Calculated properties

When interstitial Si near the interface of HfO2/SiO2 on Si(001) (1.3 Å into the amorphous HfO2 from interface 2, the first interface of SiO2 with HfO2, bonded to 1 Hf + 3 O at charge +2, bonded to 3 O + 1 Si at charge 0, Fermi level at the VBM of Si, against Si) is calculated with r2SCAN meta-GGA (remark: one site in one model; includes a wider rearrangement of the stack; its depth differs with its charge; not checked against measurements), the formation energy, charge state +2 is 1.20 eV and the formation energy, charge state +1 is 1.87 eV. We ran RPBE//rev-vdW-DF2 on CH2 on (111)-oriented rhodium with a preadsorbed MeCp density of 1.9 × 10¹⁴ cm⁻² (1.57 nm² cell) (remark: the same calculation in rev-vdW-DF2 missed its lab check on clean surfaces) and found that its reaction energy of formation from gaseous CH4 and gaseous H2 is 1.26 eV.